GLLB-SC predicts that a two-dimensional structure of InGaSSe (+0.75% biaxial strain in its plane) has an effective mass of electrons of 0.38 m_0. HSE06 gives Pb2GeCl6 in C2/m, No. 12 (on the lattice of Pb2GeBr6) an effective mass of electrons of 0.76 m_0. LDA gives B5AlN4P2 in R3, No. 146 (+1% biaxial strain in the (0001) plane) an effective mass of electrons of 0.82 m_0. MS0 gives K3In2Br5 (potassium indium bromide) in I4/mmm, No. 139 an effective mass of electrons of 0.37 m_0. TASK predicts that C17H22B10 in P-1, No. 2 (at 1 GPa) (remark: doubtful) has an effective mass of electrons of 4.96 m_0. OFR2 predicts that ZrSnPt2Se8 (zirconium tin platinum selenide) in C2/m, No. 12 has an effective mass of electrons of 1.34 m_0. r²SCAN+D3(BJ) predicts that LiLu2NbO6 (lithium lutetium niobium oxide) in P2_1/c, No. 14 (on the lattice of LiLa2NbO6) (remark: doubtful) has an effective mass of electrons of 1.73 m_0. optB86b-vdW predicts that ordered W0.75Mo0.25S2 in Imm2, No. 44 (remark: doubtful) has an effective mass of electrons of 0.58 m_0. PBEsol predicts that CuAl2PSe2 in I-4m2, No. 119 (remark: doubtful) has an effective mass of electrons of 0.23 m_0. r²SCAN+rVV10 gives C10H4F2O2S in Pnma an effective mass of electrons of 2.47 m_0. rev-vdW-DF2 predicts that Sn3Zr2SSe9 in P3m1, No. 156 (remark: doubtful: the gap is so narrow that the bands may be inverted) has an effective mass of electrons of 0.42 m_0. TASK gives AgYPo2 in Fd-3m, No. 227 an effective mass of electrons of 0.27 m_0. LDA predicts that berndtite (SnS2) in P-3m1, No. 164 (+3.6% shear strain between [1-100] and [11-20]) has an effective mass of electrons of 0.42 m_0. TASK gives KF in Fm-3m an effective mass of electrons of 0.56 m_0. PBEsol predicts that Mg4ZnCdO6 (magnesium zinc cadmium oxide) in C2, No. 5 (+2% uniaxial strain along [010]) has an effective mass of electrons of 0.27 m_0. TPSS predicts that Mg2SiO4 in C2/m, No. 12 has an effective mass of electrons of 0.35 m_0.